formula  space group  case  theory  result
NiPt intermetallic  Pm3̄m, no. 221  at the lattice parameters of NiAl  r2SCAN meta-GGA  average nearest-neighbor distance 2.479 Å; ⟨d⟩ from the Pt site to its 8 NNs 2.479 Å
Zn7Se4S2Te  Cm  +1.8% shear strain between [001] and [010]  HSE06 hybrid DFT  average nearest-neighbor distance 2.414 Å; minimum first-shell distance around Zn 2.346 Å; longest Zn–neighbour distance in the first coordination sphere 2.636 Å